Relaxed structures from a DFT study of SiH2Cl2 adsorbed on Si-terminated CoSi2(111) precovered with 3.4 (EtCp) per nm²

They can include metastable forms and reference structures, such as a clean host or a free molecule. Learned potentials proposed many of the starting structures, and made any amorphous part.

A slab (C35Cl2Co48H47Si97), relaxed in rev-vdW-DF2 with the first 72 atoms held:
229
Lattice="13.1029 0 0 -6.5515 11.3475 0 0 0 30" pbc="T T F"
Si 4.368 0 6
Si 10.919 0 6
Si 1.092 1.891 6
Si 7.643 1.891 6
Si -2.184 3.783 6
Si 4.368 3.783 6
Si 1.092 5.674 6
Si 7.643 5.674 6
Si -2.184 7.565 6
Si 4.368 7.565 6
Si -5.46 9.456 6
Si 1.092 9.456 6
Co 2.184 0 6.772
Co 8.735 0 6.772
Co -1.092 1.891 6.772
Co 5.46 1.891 6.772
Co 2.184 3.783 6.772
Co 8.735 3.783 6.772
Co -1.092 5.674 6.772
Co 5.459 5.674 6.772
Co -4.368 7.565 6.772
Co 2.184 7.565 6.772
Co -1.092 9.456 6.772
Co 5.459 9.456 6.772
Si 0 0 7.544
Si 6.551 0 7.544
Si 3.276 1.891 7.544
Si 9.827 1.891 7.544
Si 0 3.783 7.544
Si 6.551 3.783 7.544
Si -3.276 5.674 7.544
Si 3.276 5.674 7.544
Si 0 7.565 7.544
Si 6.551 7.565 7.544
Si -3.276 9.456 7.544
Si 3.276 9.456 7.544
Si 2.184 0 9.088
Si 8.735 0 9.088
Si -1.092 1.891 9.088
Si 5.46 1.891 9.088
Si 2.184 3.783 9.088
Si 8.735 3.783 9.088
Si -1.092 5.674 9.088
Si 5.459 5.674 9.088
Si -4.368 7.565 9.088
Si 2.184 7.565 9.088
Si -1.092 9.456 9.088
Si 5.459 9.456 9.088
Co 0 0 9.861
Co 6.551 0 9.861
Co 3.276 1.891 9.861
Co 9.827 1.891 9.861
Co 0 3.783 9.861
Co 6.551 3.783 9.861
Co -3.276 5.674 9.861
Co 3.276 5.674 9.861
Co 0 7.565 9.861
Co 6.551 7.565 9.861
Co -3.276 9.456 9.861
Co 3.276 9.456 9.861
Si 4.368 0 10.633
Si 10.919 0 10.633
Si 1.092 1.891 10.633
Si 7.643 1.891 10.633
Si -2.184 3.783 10.633
Si 4.368 3.783 10.633
Si 1.092 5.674 10.633
Si 7.643 5.674 10.633
Si -2.184 7.565 10.633
Si 4.368 7.565 10.633
Si -5.46 9.456 10.633
Si 1.092 9.456 10.633
Si 6.542 0.005 12.179
Si 13.073 0.005 12.186
Si 3.283 1.919 12.177
Si 9.825 1.883 12.167
Si 0.005 3.793 12.169
Si 6.556 3.761 12.185
Si 3.279 5.671 12.178
Si 9.809 5.676 12.181
Si 0.022 7.584 12.172
Si 6.545 7.568 12.17
Si 3.293 9.431 12.186
Si -3.284 9.478 12.161
Co 4.36 0.019 12.945
Co 1.095 1.896 12.928
Co 10.912 3.776 12.922
Co -2.177 7.582 12.921
Co 7.629 9.464 12.934
Co 7.655 1.859 12.966
Co 4.387 3.807 12.978
Co 1.103 5.684 12.954
Co 7.609 5.67 12.97
Co 4.385 7.537 12.97
Co 1.12 9.491 12.955
Co 4.33 11.34 12.98
Si -4.365 7.577 13.62
Si -1.091 9.471 13.65
Si 2.176 0.013 13.69
Si -1.088 1.897 13.662
Si 5.458 1.902 13.702
Si 2.18 3.792 13.694
Si 8.738 3.774 13.661
Si -1.088 5.679 13.659
Si 2.185 7.563 13.701
Si 5.457 9.449 13.697
Si 8.735 0.005 13.817
Si 5.447 5.676 13.816
Si -2.153 3.775 15.222
Si -2.131 7.587 15.225
Si -5.441 9.479 15.235
Si 4.29 0.018 15.262
Si 10.857 0.029 15.299
Si 1.125 1.889 15.256
Si 7.683 1.855 15.279
Si 4.355 3.842 15.319
Si 1.048 5.678 15.318
Si 7.571 5.696 15.276
Si 4.362 7.52 15.292
Si 1.122 9.502 15.268
Co -1.063 1.904 15.936
Co 8.725 3.787 15.931
Co -1.135 5.672 15.947
Co -4.333 7.566 15.87
Co -1.056 9.461 15.917
Co 5.459 1.921 15.977
Co 2.171 3.765 15.963
Co 2.157 7.596 15.973
Co 5.444 9.454 15.98
Co -4.418 11.344 16.048
Co 8.723 0.038 16.345
Co 5.439 5.719 16.284
Si 9.805 5.67 16.496
Si 6.409 0.007 16.584
Si 13.052 0.001 16.566
Si 6.578 3.754 16.631
Si 3.286 9.406 16.628
Si 6.658 7.671 16.721
Si -3.22 9.414 16.687
Si 3.302 1.936 16.78
Si 9.911 2.023 16.775
Si 0.026 3.783 16.837
Si 3.101 5.675 16.846
Si -0.008 7.589 16.836
C -1.707 5.678 17.93
C -4.523 11.255 18.11
C 5.585 6.409 18.205
C 8.601 0.795 18.303
C 6.004 4.998 18.371
H -2.719 5.619 18.434
H 7.587 1.162 18.478
C -0.92 4.485 18.507
H 4.603 6.762 18.512
C -1.034 6.934 18.487
C -3.68 10.026 18.494
C 2.445 10.764 18.513
C 2.827 1.138 18.55
H 1.554 5.61 18.561
H -1.724 7.783 18.626
H -5.504 11.218 18.619
C 9.754 1.663 18.726
H -1.564 3.62 18.726
H 5.242 4.294 18.72
C 6.715 7.271 18.683
H 1.698 9.988 18.715
C 2.629 5.748 18.777
H -4.249 9.231 18.997
H 2.221 1.892 19.081
C 7.283 5.062 19.098
H -0.416 1.556 19.155
H 5.482 2.083 19.214
H 2.588 7.978 19.216
H 6.465 8.202 19.209
C 3.743 10.8 19.191
C 3.979 0.597 19.322
C 10.735 0.742 19.328
H 9.528 2.594 19.262
C 7.677 6.357 19.305
C -2.551 10.587 19.271
H 3.068 3.619 19.422
H 7.813 4.176 19.449
H -3.488 7.243 19.529
H 4.288 9.908 19.504
C 2.851 6.983 19.571
C 3.111 4.674 19.676
C -0.315 5.082 19.727
H -1.776 9.964 19.723
C -0.423 6.439 19.751
C 12.012 1.198 19.96
C 4.969 1.489 19.999
C 8.815 6.818 20.161
H 6.382 10.578 20.224
H 6.584 0.045 20.271
H 0.149 4.481 20.512
H 9.83 4.908 20.518
H 11.804 2.089 20.58
H 4.426 2.23 20.615
H 0.673 8.084 20.575
C 12.717 0.14 20.807
C 3.57 5.224 20.837
C 3.41 6.67 20.78
H 8.456 7.669 20.77
C 6 0.768 20.862
C -0.116 7.372 20.882
H -1.018 7.996 21.045
C 9.388 5.743 21.084
H 0.572 0.522 21.193
H 6.702 1.495 21.298
H 5.904 7.886 21.326
H 3.514 8.642 21.587
H 5.515 0.219 21.684
H 3.999 4.678 21.68
H 8.603 5.331 21.736
H -2.92 6.159 21.719
H 2.223 10.776 21.735
H 5.549 11.188 21.668
C 3.807 7.618 21.871
H 1.175 6.077 22.064
C 0.272 6.69 22.191
C 5.307 7.581 22.198
Cl 9.403 2.157 22.491
H -0.536 6.032 22.545
H 5.629 6.567 22.477
H 3.241 7.378 22.791
Si 8.89 0.221 22.98
H 0.471 7.434 22.976
H 5.544 8.258 23.032
H 7.647 0.262 23.785
Cl 3.824 10.744 24.143

A slab (C35Cl2Co48H47Si97), relaxed in rev-vdW-DF2 with the first 72 atoms held:
229
Lattice="13.1029 0 0 -6.5515 11.3475 0 0 0 30" pbc="T T F"
Si 4.368 0 6
Si 10.919 0 6
Si 1.092 1.891 6
Si 7.643 1.891 6
Si -2.184 3.783 6
Si 4.368 3.783 6
Si 1.092 5.674 6
Si 7.643 5.674 6
Si -2.184 7.565 6
Si 4.368 7.565 6
Si -5.46 9.456 6
Si 1.092 9.456 6
Co 2.184 0 6.772
Co 8.735 0 6.772
Co -1.092 1.891 6.772
Co 5.46 1.891 6.772
Co 2.184 3.783 6.772
Co 8.735 3.783 6.772
Co -1.092 5.674 6.772
Co 5.459 5.674 6.772
Co -4.368 7.565 6.772
Co 2.184 7.565 6.772
Co -1.092 9.456 6.772
Co 5.459 9.456 6.772
Si 0 0 7.544
Si 6.551 0 7.544
Si 3.276 1.891 7.544
Si 9.827 1.891 7.544
Si 0 3.783 7.544
Si 6.551 3.783 7.544
Si -3.276 5.674 7.544
Si 3.276 5.674 7.544
Si 0 7.565 7.544
Si 6.551 7.565 7.544
Si -3.276 9.456 7.544
Si 3.276 9.456 7.544
Si 2.184 0 9.088
Si 8.735 0 9.088
Si -1.092 1.891 9.088
Si 5.46 1.891 9.088
Si 2.184 3.783 9.088
Si 8.735 3.783 9.088
Si -1.092 5.674 9.088
Si 5.459 5.674 9.088
Si -4.368 7.565 9.088
Si 2.184 7.565 9.088
Si -1.092 9.456 9.088
Si 5.459 9.456 9.088
Co 0 0 9.861
Co 6.551 0 9.861
Co 3.276 1.891 9.861
Co 9.827 1.891 9.861
Co 0 3.783 9.861
Co 6.551 3.783 9.861
Co -3.276 5.674 9.861
Co 3.276 5.674 9.861
Co 0 7.565 9.861
Co 6.551 7.565 9.861
Co -3.276 9.456 9.861
Co 3.276 9.456 9.861
Si 4.368 0 10.633
Si 10.919 0 10.633
Si 1.092 1.891 10.633
Si 7.643 1.891 10.633
Si -2.184 3.783 10.633
Si 4.368 3.783 10.633
Si 1.092 5.674 10.633
Si 7.643 5.674 10.633
Si -2.184 7.565 10.633
Si 4.368 7.565 10.633
Si -5.46 9.456 10.633
Si 1.092 9.456 10.633
Si 6.538 0.004 12.18
Si 13.076 0.004 12.186
Si 3.281 1.918 12.177
Si 9.825 1.881 12.166
Si 0.007 3.791 12.171
Si 6.554 3.764 12.184
Si 3.279 5.67 12.178
Si 9.808 5.676 12.18
Si 0.021 7.58 12.171
Si 6.545 7.57 12.171
Si 3.294 9.43 12.186
Si -3.286 9.477 12.161
Co 1.096 1.893 12.932
Co 10.912 3.775 12.922
Co -2.178 7.58 12.918
Co 7.63 9.466 12.941
Co 4.353 0.018 12.95
Co 7.654 1.861 12.961
Co 4.385 3.806 12.978
Co 1.104 5.681 12.956
Co 7.608 5.671 12.97
Co 4.385 7.537 12.97
Co 1.12 9.488 12.951
Co 4.332 11.338 12.974
Si -4.364 7.577 13.622
Si -1.091 9.47 13.64
Si 2.173 0.012 13.708
Si -1.089 1.894 13.663
Si 5.457 1.901 13.694
Si 2.18 3.789 13.701
Si 8.738 3.774 13.654
Si -1.087 5.678 13.657
Si 2.185 7.561 13.701
Si 5.456 9.448 13.702
Si 8.737 0.005 13.809
Si 5.445 5.676 13.817
Si -2.155 3.775 15.22
Si -2.132 7.584 15.221
Si -5.443 9.487 15.247
Si 4.282 0.017 15.268
Si 10.864 0.025 15.292
Si 1.124 1.879 15.265
Si 7.685 1.859 15.27
Si 4.351 3.84 15.319
Si 1.051 5.67 15.321
Si 7.568 5.703 15.277
Si 4.362 7.519 15.292
Si 1.129 9.495 15.261
Co -1.067 1.904 15.937
Co 8.721 3.794 15.923
Co -1.134 5.671 15.944
Co -4.333 7.573 15.873
Co -1.05 9.456 15.902
Co 5.46 1.919 15.966
Co 2.171 3.752 15.973
Co 2.157 7.59 15.974
Co 5.444 9.449 15.986
Co -4.421 11.346 16.086
Co 8.726 0.037 16.319
Co 5.434 5.718 16.284
Si 9.805 5.675 16.491
Si 6.417 0.005 16.552
Si 13.037 0.004 16.585
Si 6.574 3.756 16.62
Si 3.285 9.405 16.629
Si 6.658 7.667 16.73
Si -3.208 9.414 16.685
Si 3.312 1.934 16.805
Si 9.904 2.025 16.762
Si 0.023 3.78 16.839
Si -0.008 7.586 16.835
Si 3.098 5.668 16.854
C -1.714 5.679 17.926
C 5.582 6.404 18.209
C -4.428 11.249 18.158
C 8.571 0.791 18.264
H 7.552 1.145 18.433
C 5.99 4.987 18.363
H -2.726 5.62 18.428
C -0.928 4.485 18.501
H 4.603 6.765 18.519
C -1.041 6.934 18.485
C -3.566 10.021 18.506
C 2.43 10.766 18.489
C 2.925 1.132 18.596
H 1.557 5.586 18.574
H -1.733 7.782 18.623
C 9.703 1.676 18.708
H -1.574 3.621 18.718
H 5.224 4.287 18.708
C 6.72 7.253 18.692
H 1.686 9.986 18.687
H -5.405 11.201 18.67
C 2.631 5.748 18.784
H -4.113 9.226 19.037
C 7.269 5.036 19.092
H -0.471 1.605 19.233
H 2.334 1.871 19.163
H 5.608 2.077 19.157
H 9.454 2.608 19.233
H 2.536 7.983 19.188
H 6.481 8.183 19.222
C -2.405 10.584 19.239
C 3.711 10.822 19.195
C 4.113 0.594 19.316
C 10.679 0.771 19.337
C 7.672 6.326 19.309
H 7.788 4.144 19.443
H 3.107 3.638 19.472
H 4.26 9.94 19.526
C 2.823 7.001 19.559
H -3.5 7.225 19.572
H -1.597 9.964 19.636
C 3.129 4.699 19.704
C -0.325 5.08 19.723
C -0.434 6.436 19.75
C 11.922 1.253 20.011
C 5.122 1.488 19.964
H 6.716 0.012 20.242
C 8.801 6.772 20.184
H 6.351 10.677 20.324
H 0.137 4.478 20.509
H 9.836 4.868 20.511
H 4.591 2.234 20.584
H 11.677 2.152 20.607
H 0.648 8.085 20.59
C 6.18 0.786 20.813
C 3.376 6.719 20.779
H 8.419 7.6 20.811
C 12.598 0.216 20.902
C 3.568 5.277 20.859
C -0.137 7.365 20.886
H -1.044 7.984 21.045
C 9.378 5.685 21.09
H 6.929 1.506 21.177
H -4.524 9.999 21.203
H 5.778 8.157 21.271
H 0.394 0.639 21.371
H 3.343 8.689 21.604
H 5.729 0.302 21.691
H 3.996 4.753 21.716
H 8.592 5.253 21.728
H -2.941 6.097 21.741
H 5.369 11.223 21.7
C 3.729 7.689 21.866
H 1.15 6.074 22.077
C 5.236 7.773 22.148
C 0.242 6.682 22.197
H -2.29 9.665 22.247
H 5.654 6.782 22.384
Si -3.675 10.168 22.399
H -0.566 6.018 22.542
H 3.214 7.39 22.797
Cl 2.94 0.818 22.899
H 0.43 7.425 22.985
H 5.446 8.441 22.996
Cl -4.551 9.104 23.935

A slab (C35Cl2Co48H47Si97), relaxed in rev-vdW-DF2 with the first 72 atoms held:
229
Lattice="13.1029 0 0 -6.5515 11.3475 0 0 0 30" pbc="T T F"
Si 4.368 0 6
Si 10.919 0 6
Si 1.092 1.891 6
Si 7.643 1.891 6
Si -2.184 3.783 6
Si 4.368 3.783 6
Si 1.092 5.674 6
Si 7.643 5.674 6
Si -2.184 7.565 6
Si 4.368 7.565 6
Si -5.46 9.456 6
Si 1.092 9.456 6
Co 2.184 0 6.772
Co 8.735 0 6.772
Co -1.092 1.891 6.772
Co 5.46 1.891 6.772
Co 2.184 3.783 6.772
Co 8.735 3.783 6.772
Co -1.092 5.674 6.772
Co 5.459 5.674 6.772
Co -4.368 7.565 6.772
Co 2.184 7.565 6.772
Co -1.092 9.456 6.772
Co 5.459 9.456 6.772
Si 0 0 7.544
Si 6.551 0 7.544
Si 3.276 1.891 7.544
Si 9.827 1.891 7.544
Si 0 3.783 7.544
Si 6.551 3.783 7.544
Si -3.276 5.674 7.544
Si 3.276 5.674 7.544
Si 0 7.565 7.544
Si 6.551 7.565 7.544
Si -3.276 9.456 7.544
Si 3.276 9.456 7.544
Si 2.184 0 9.088
Si 8.735 0 9.088
Si -1.092 1.891 9.088
Si 5.46 1.891 9.088
Si 2.184 3.783 9.088
Si 8.735 3.783 9.088
Si -1.092 5.674 9.088
Si 5.459 5.674 9.088
Si -4.368 7.565 9.088
Si 2.184 7.565 9.088
Si -1.092 9.456 9.088
Si 5.459 9.456 9.088
Co 0 0 9.861
Co 6.551 0 9.861
Co 3.276 1.891 9.861
Co 9.827 1.891 9.861
Co 0 3.783 9.861
Co 6.551 3.783 9.861
Co -3.276 5.674 9.861
Co 3.276 5.674 9.861
Co 0 7.565 9.861
Co 6.551 7.565 9.861
Co -3.276 9.456 9.861
Co 3.276 9.456 9.861
Si 4.368 0 10.633
Si 10.919 0 10.633
Si 1.092 1.891 10.633
Si 7.643 1.891 10.633
Si -2.184 3.783 10.633
Si 4.368 3.783 10.633
Si 1.092 5.674 10.633
Si 7.643 5.674 10.633
Si -2.184 7.565 10.633
Si 4.368 7.565 10.633
Si -5.46 9.456 10.633
Si 1.092 9.456 10.633
Si 6.54 0.004 12.179
Si 13.073 0.004 12.186
Si 3.283 1.918 12.177
Si 9.824 1.881 12.166
Si 0.005 3.793 12.169
Si 6.555 3.762 12.184
Si 3.279 5.671 12.178
Si 9.807 5.677 12.181
Si 0.02 7.583 12.172
Si 6.544 7.569 12.17
Si 3.292 9.43 12.186
Si -3.286 9.477 12.162
Co 4.358 0.018 12.946
Co 1.095 1.895 12.928
Co 10.912 3.776 12.921
Co -2.179 7.582 12.92
Co 7.628 9.464 12.937
Co 7.654 1.859 12.964
Co 4.386 3.806 12.978
Co 1.103 5.683 12.954
Co 7.607 5.67 12.971
Co 4.384 7.536 12.972
Co 1.119 9.49 12.954
Co 4.328 11.338 12.979
Si -4.366 7.577 13.623
Si 2.175 0.011 13.695
Si -1.089 1.896 13.657
Si 5.457 1.901 13.7
Si 2.18 3.791 13.695
Si 8.737 3.774 13.656
Si -1.089 5.679 13.657
Si 2.184 7.563 13.702
Si 5.456 9.447 13.7
Si -1.092 9.47 13.65
Si 8.734 0.004 13.816
Si 5.445 5.676 13.818
Si -2.155 3.776 15.22
Si -2.135 7.586 15.225
Si -5.443 9.481 15.24
Si 4.288 0.015 15.264
Si 10.857 0.026 15.298
Si 1.126 1.885 15.257
Si 7.68 1.855 15.275
Si 4.354 3.84 15.319
Si 1.046 5.675 15.318
Si 7.566 5.699 15.278
Si 4.36 7.519 15.295
Si 1.12 9.5 15.268
Co -1.063 1.903 15.929
Co 8.722 3.789 15.924
Co -1.138 5.673 15.945
Co -4.336 7.568 15.873
Co -1.058 9.457 15.917
Co 5.46 1.919 15.974
Co 2.171 3.76 15.964
Co 2.153 7.594 15.974
Co 5.442 9.452 15.985
Co -4.418 11.345 16.058
Co 8.719 0.036 16.34
Co 5.434 5.718 16.29
Si 9.802 5.672 16.494
Si 6.407 0.004 16.582
Si 13.048 0.002 16.568
Si 6.576 3.754 16.628
Si 3.283 9.405 16.629
Si 6.655 7.67 16.731
Si -3.22 9.413 16.693
Si 3.307 1.935 16.789
Si 9.909 2.018 16.753
Si 0.024 3.783 16.832
Si 3.097 5.672 16.847
Si -0.011 7.585 16.842
C -1.71 5.675 17.927
C -4.497 11.263 18.123
C 5.571 6.403 18.214
C 8.592 0.812 18.294
C 5.993 4.992 18.373
H -2.723 5.615 18.428
H 7.579 1.187 18.46
C -0.926 4.479 18.501
H 4.59 6.756 18.525
C -1.037 6.928 18.494
C -3.657 10.03 18.503
C 2.43 10.785 18.526
C 2.857 1.142 18.567
H 1.545 5.577 18.556
H -1.728 7.777 18.632
H -5.479 11.227 18.629
C 9.751 1.679 18.703
H -1.572 3.613 18.712
H 5.234 4.283 18.717
C 6.702 7.265 18.693
H 1.681 10.011 18.724
C 2.615 5.75 18.773
H -4.228 9.239 19.012
H -0.419 1.561 19.14
H 2.256 1.895 19.106
C 7.272 5.054 19.099
H 9.532 2.626 19.213
H 2.497 7.984 19.172
H 6.453 8.193 19.221
C 3.726 10.821 19.203
C 4.012 0.594 19.333
C 10.725 0.762 19.323
H 5.526 2.075 19.256
C 7.664 6.348 19.312
C -2.522 10.585 19.275
H 7.804 4.166 19.444
H 3.11 3.645 19.465
C 2.793 7.005 19.547
H -3.5 7.235 19.541
H 4.261 9.931 19.533
C 3.12 4.707 19.697
C -0.33 5.068 19.729
H -1.749 9.958 19.726
C -0.439 6.425 19.762
C 12.003 1.221 19.95
C 4.998 1.478 20.029
C 8.801 6.809 20.171
H 6.386 10.614 20.241
H 6.63 0.049 20.332
H 0.121 4.461 20.518
H 9.823 4.902 20.525
H 11.805 2.127 20.552
H 4.445 2.218 20.637
H 0.629 8.071 20.626
C 12.7 0.175 20.817
C 3.345 6.732 20.768
H 8.441 7.659 20.781
C 6.01 0.751 20.91
C 3.55 5.292 20.852
C -0.155 7.344 20.91
C 9.376 5.733 21.092
H -1.066 7.956 21.072
H 0.542 0.569 21.221
H 5.746 8.146 21.29
H 6.687 1.475 21.388
H 9.031 2.331 21.413
H 3.307 8.711 21.567
H 5.509 0.18 21.707
H 3.983 4.774 21.711
H 8.586 5.319 21.74
H -2.936 6.147 21.732
H 5.513 11.221 21.664
C 3.68 7.712 21.851
H 1.136 6.046 22.088
C 0.223 6.645 22.212
C 5.181 7.792 22.164
H 5.584 6.804 22.439
H -0.58 5.969 22.544
Si 9.289 2.051 22.843
H 3.143 7.431 22.775
H 0.401 7.378 23.012
H 5.374 8.483 22.998
Cl 9.324 0.013 23.115
Cl 11.113 2.865 23.343
H 8.261 2.626 23.743

A slab (C35Cl2Co48H47Si97), relaxed in rev-vdW-DF2 with the first 72 atoms held:
229
Lattice="13.1029 0 0 -6.5515 11.3475 0 0 0 30" pbc="T T F"
Si 4.368 0 6
Si 10.919 0 6
Si 1.092 1.891 6
Si 7.643 1.891 6
Si -2.184 3.783 6
Si 4.368 3.783 6
Si 1.092 5.674 6
Si 7.643 5.674 6
Si -2.184 7.565 6
Si 4.368 7.565 6
Si -5.46 9.456 6
Si 1.092 9.456 6
Co 2.184 0 6.772
Co 8.735 0 6.772
Co -1.092 1.891 6.772
Co 5.46 1.891 6.772
Co 2.184 3.783 6.772
Co 8.735 3.783 6.772
Co -1.092 5.674 6.772
Co 5.459 5.674 6.772
Co -4.368 7.565 6.772
Co 2.184 7.565 6.772
Co -1.092 9.456 6.772
Co 5.459 9.456 6.772
Si 0 0 7.544
Si 6.551 0 7.544
Si 3.276 1.891 7.544
Si 9.827 1.891 7.544
Si 0 3.783 7.544
Si 6.551 3.783 7.544
Si -3.276 5.674 7.544
Si 3.276 5.674 7.544
Si 0 7.565 7.544
Si 6.551 7.565 7.544
Si -3.276 9.456 7.544
Si 3.276 9.456 7.544
Si 2.184 0 9.088
Si 8.735 0 9.088
Si -1.092 1.891 9.088
Si 5.46 1.891 9.088
Si 2.184 3.783 9.088
Si 8.735 3.783 9.088
Si -1.092 5.674 9.088
Si 5.459 5.674 9.088
Si -4.368 7.565 9.088
Si 2.184 7.565 9.088
Si -1.092 9.456 9.088
Si 5.459 9.456 9.088
Co 0 0 9.861
Co 6.551 0 9.861
Co 3.276 1.891 9.861
Co 9.827 1.891 9.861
Co 0 3.783 9.861
Co 6.551 3.783 9.861
Co -3.276 5.674 9.861
Co 3.276 5.674 9.861
Co 0 7.565 9.861
Co 6.551 7.565 9.861
Co -3.276 9.456 9.861
Co 3.276 9.456 9.861
Si 4.368 0 10.633
Si 10.919 0 10.633
Si 1.092 1.891 10.633
Si 7.643 1.891 10.633
Si -2.184 3.783 10.633
Si 4.368 3.783 10.633
Si 1.092 5.674 10.633
Si 7.643 5.674 10.633
Si -2.184 7.565 10.633
Si 4.368 7.565 10.633
Si -5.46 9.456 10.633
Si 1.092 9.456 10.633
Si 6.543 0.006 12.179
Si 13.074 0.006 12.186
Si 3.284 1.92 12.177
Si 9.825 1.884 12.167
Si 0.006 3.795 12.169
Si 6.557 3.763 12.185
Si 3.28 5.672 12.178
Si 9.81 5.678 12.181
Si 0.022 7.586 12.172
Si 6.546 7.569 12.17
Si 3.294 9.432 12.186
Si -3.283 9.479 12.161
Co 4.361 0.021 12.945
Co 1.096 1.897 12.928
Co 10.913 3.778 12.923
Co -2.177 7.583 12.92
Co 7.63 9.466 12.934
Co 7.656 1.861 12.965
Co 4.388 3.808 12.979
Co 1.104 5.685 12.954
Co 7.61 5.671 12.969
Co 4.386 7.538 12.971
Co 1.121 9.493 12.955
Co 4.331 11.341 12.979
Si -4.364 7.578 13.62
Si -1.09 9.473 13.65
Si 2.178 0.015 13.691
Si -1.087 1.898 13.661
Si 5.46 1.903 13.702
Si 2.181 3.793 13.694
Si 8.739 3.776 13.66
Si -1.087 5.681 13.659
Si 2.186 7.565 13.701
Si 5.458 9.45 13.697
Si 8.737 0.007 13.817
Si 5.448 5.678 13.817
Si -2.151 3.778 15.222
Si -2.13 7.59 15.225
Si -5.439 9.483 15.236
Si 4.292 0.021 15.263
Si 10.86 0.033 15.299
Si 1.127 1.893 15.256
Si 7.685 1.858 15.279
Si 4.358 3.845 15.32
Si 1.049 5.682 15.318
Si 7.574 5.7 15.275
Si 4.365 7.523 15.293
Si 1.123 9.506 15.269
Co -1.061 1.907 15.935
Co 8.727 3.791 15.931
Co -1.134 5.676 15.947
Co -4.331 7.57 15.87
Co -1.054 9.464 15.917
Co 2.136 0.002 16.049
Co 5.462 1.924 15.976
Co 2.173 3.769 15.963
Co 2.158 7.599 15.972
Co 5.446 9.457 15.979
Co 8.726 0.042 16.344
Co 5.442 5.722 16.285
Si 9.807 5.675 16.496
Si 6.412 0.011 16.584
Si 13.054 0.005 16.566
Si 6.581 3.758 16.631
Si 3.288 9.41 16.626
Si 6.66 7.676 16.722
Si -3.218 9.419 16.688
Si 3.305 1.94 16.78
Si 9.913 2.027 16.773
Si 0.027 3.787 16.836
Si 3.104 5.679 16.846
Si -0.006 7.593 16.836
C -1.706 5.683 17.931
C -4.515 11.265 18.112
C 5.587 6.413 18.206
C 8.606 0.799 18.301
C 6.01 5.003 18.373
H -2.717 5.624 18.435
H 7.591 1.166 18.477
C -0.918 4.49 18.506
H 4.605 6.765 18.513
C -1.031 6.938 18.487
C -3.672 10.036 18.496
C 2.451 10.769 18.511
C 2.835 1.148 18.553
H 1.557 5.615 18.561
H -1.721 7.788 18.625
H -5.496 11.228 18.619
C 9.758 1.669 18.725
H -1.562 3.624 18.726
H 5.249 4.298 18.723
C 6.716 7.278 18.683
H 1.704 9.994 18.715
C 2.632 5.758 18.776
H -4.241 9.242 19.002
H 2.23 1.902 19.085
C 7.289 5.07 19.098
H -0.411 1.566 19.156
H 5.489 2.095 19.216
H 2.581 7.99 19.201
H 6.464 8.207 19.209
C 3.75 10.806 19.188
C 3.988 0.606 19.323
C 10.74 0.748 19.326
H 9.531 2.599 19.261
C 7.68 6.365 19.305
C -2.542 10.597 19.271
H 3.08 3.635 19.434
H 7.821 4.184 19.45
H -3.488 7.258 19.529
H 4.296 9.915 19.5
C 2.848 6.999 19.563
C 3.119 4.692 19.682
C -0.313 5.086 19.726
H -1.766 9.973 19.721
C -0.421 6.443 19.751
C 12.015 1.206 19.959
C 4.977 1.498 20.001
C 8.816 6.83 20.161
H 6.395 10.591 20.223
H 6.597 0.058 20.273
H 0.151 4.485 20.511
H 9.835 4.923 20.521
H 11.804 2.097 20.579
H 4.434 2.237 20.617
H 0.672 8.09 20.576
C 12.721 0.15 20.808
C 3.575 5.25 20.839
C 3.408 6.696 20.774
H 8.454 7.682 20.769
C 6.011 0.781 20.862
C -0.114 7.375 20.883
H -1.018 7.998 21.049
C 9.393 5.759 21.086
H 0.571 0.535 21.201
H 6.712 1.51 21.297
H 5.891 7.944 21.317
H 3.492 8.672 21.573
H 5.529 0.23 21.685
H 4.006 4.712 21.686
H 8.609 5.346 21.74
H -2.915 6.177 21.719
H 2.239 10.832 21.739
H 5.548 11.191 21.663
C 3.796 7.652 21.861
H 1.182 6.082 22.062
C 0.277 6.692 22.19
C 5.296 7.633 22.188
Cl 9.405 2.215 22.498
H -0.529 6.031 22.545
H 5.63 6.622 22.469
H 3.233 7.409 22.781
Si 8.906 0.276 22.985
H 0.475 7.435 22.977
H 5.526 8.313 23.021
H 7.665 0.307 23.794
Cl 3.847 10.805 24.144
